First-principles data

With r2SCAN, we obtain for Hf3TiNb2N6 (P-3m1) (-0.75% biaxial strain in the (0001) plane) a perpendicular strain ε⊥ along the (0001) normal of 0.645 %.

With PBE, we obtain for Nb3Mn8Al (P3m1) (-3% biaxial strain in the (0001) plane) a perpendicular strain ε⊥ along the (0001) normal of 3.247 %.

Calculations on Sn3Ge4Se4Te3 (R3m) (+0.8% biaxial strain in the (0001) plane) with PBEsol yield a perpendicular strain ε⊥ along the (0001) normal of -0.850 %.

With r2SCAN, we obtain for trigonal CdMg₃S₃Te (P3m1) (+2% (0001) biaxial strain) a perpendicular strain ε⊥ along the (0001) normal of -1.796 %.

Calculations on hexagonal WRh₃ (P6₃/mmc) (+1% (0001) biaxial strain) with PBE yield a perpendicular strain ε⊥ along the (0001) normal of -0.705 %.

With PBEsol, we obtain for trigonal CoPt₂Ni (P3m1) (+3% (0001) biaxial strain) a perpendicular strain ε⊥ along the (0001) normal of -2.686 %.

Calculations on hexagonal NbMo₂ReS₈ (P6̄m2) (-0.75% (0001) biaxial strain) with PBE+D3(BJ) yield a perpendicular strain ε⊥ along the (0001) normal of 0.238 %.

With PBEsol, we obtain for rhombohedral Sc₂InAl₂N₅ (R3̄m) (+4.5% (0001) biaxial strain) a perpendicular strain ε⊥ along the (0001) normal of -1.799 %.

With PBE, we obtain for trigonal Cu₂AlGaO₄ (P3̄m1) (-2% (0001) biaxial strain) (remark: doubtful) a perpendicular strain ε⊥ along the (0001) normal of 0.723 %.

Calculations on rhombohedral InGaSc₂N₄ (R3m) (+3% (0001) biaxial strain) with PBE yield a perpendicular strain ε⊥ along the (0001) normal of -1.957 %.

With PBE, we obtain for trigonal MnFePtCo₉ (P3m1) (-2% (0001) biaxial strain) a perpendicular strain ε⊥ along the (0001) normal of 1.121 %.

Calculations on trigonal NbSnTe₄ (P3m1) (+0.75% (0001) biaxial strain) with rVV10 yield a perpendicular strain ε⊥ along the (0001) normal of -0.770 %.